Crystal	Symmetry	Case	Theory	Remark	Result
NbIr4Al5	P4/mmm	(110) surface, 4.2 Å film	optB88-vdW	-	theoretical VBM–CBM gap 0.0 eV
Co2VSiGe	Cmcm	-	HISS	doubtful: it includes the strain energy of another functional's geometry	mixing enthalpy with respect to I4/mmm Co$_{2}$VSi$_{2}$ and I4/mmm Co$_{2}$VGe$_{2}$ -92.72 meV atom⁻¹
NbPd12Al3	P4/mmm	Zn substituting for Pd (site 2 of 5), 8.33% Zn	DFT-HSE06	-	density of electronic states g(E) within roughly 0.4 eV on either side of the Fermi level 0.156 states/eV per atom
BiRu$_{2}$Sc	Fm$\bar{3}$m	(110) surface plane, 6.8 Å thick	mBEEF	-	work function 4.1 eV
Cu$_{2}$NpGe$_{2}$	I4/mmm	(100) surface plane, 4.0 Å thick	DFT (LDA)	-	work function 4.4 eV
ZnHg$_{3}$Se$_{2}$Te$_{2}$	Pm	neutral Zn vacancy (V$_{Zn}$), 32-atom cell, chemical potentials of the pure elements	DFT-HSE06	-	E$_{form}$ 2.2 eV
Sn$_{3}$GeSi$_{8}$	P3m1	neutral Sn-on-Si antisite defect (Sn$_{Si}$) (site 8 of 8), calculated in a cell of 48 atoms	DFT-HSE06	-	theoretical largest energy gap near the Fermi level 0.388 eV; theoretical energy of the lowest unoccupied state relative to the highest occupied state 0.388 eV
CrPd6Zn	Pmmm	Pt substituting for Pd (next to 2 Cr, 8 Pd and 2 Zn), 1 in 24	BEEF-vdW	doubtful: it includes the strain energy of another functional's geometry	ΔE$_{sub}$ -0.1 eV